{"formula": "GdIn6GaSe20 (gadolinium indium gallium selenide)", "sg": "P1", "case": "(20-1) surface", "xc": "r2SCAN+rVV10", "E_surf [J/m²]": 0.2}
{"formula": "TlSnNb2S4 (thallium tin niobium sulfide)", "sg": "P-6m2", "case": "(0001) surface", "xc": "r2SCAN+rVV10", "E_surf [J/m²]": 0.4}